Computed values

LAK on r2SCAN geometries predicts that an O atom (bonded to 2 In and 1 Ga; 3.37 Å from the defect) at interstitial H (charge +1; as a hydroxyl; nearest metals In at 2.8 Å, In at 2.8 Å, Ga at 2.8 Å, In at 2.9 Å and Ga at 2.9 Å) in InGaZnO4 (amorphous, low density, 4.75 g/cm³) (remark: such values missed their lab check; a learned potential made the glass) has a ¹⁷O QCC (C_Q) of 4.08 MHz.